Computed values

| formula | space group | method | result |
|---|---|---|---|
| YCoNi | P-6m2, No. 187 | r2SCAN meta-GGA | unscreened Drude plasma frequency ħω_p 1.86 eV; lowest bulk plasmon energy 12.77 eV; solar absorptance of an opaque sample 40 %; daylight transmission at 10 nm thickness 16 %; interband ε_2 averaged over 800–2500 nm 41 |
| NbVW4Mo2 | P-4m2, No. 115 | r2SCAN meta-GGA | unscreened Drude plasma frequency ħω_p 6.98 eV; lowest bulk plasmon energy 10.88 eV; −Re(ε)/Im(ε) at a wavelength of 633 nm 0.06; solar absorptance of an opaque sample 36 %; daylight transmission at 10 nm thickness 18 %; spectral extent of optical hyperbolicity 0.00 eV |
| Mn6Si2B | P-62m, No. 189 | r2SCAN meta-GGA | unscreened Drude plasma frequency ħω_p 3.93 eV; lowest principal unscreened plasma frequency 3.06 eV; lowest bulk plasmon energy 20.19 eV; solar absorptance of an opaque sample 45 %; daylight transmission at 10 nm thickness 26 %; spectral extent of optical hyperbolicity 0.00 eV |
| V2CoB2 | P4/mbm, No. 127 | r2SCAN meta-GGA | unscreened Drude plasma frequency ħω_p 3.36 eV; lowest principal unscreened plasma frequency 3.18 eV; lowest bulk plasmon energy 22.93 eV; solar absorptance of an opaque sample 44 %; daylight transmission at 10 nm thickness 19 %; spectral extent of optical hyperbolicity 0.00 eV |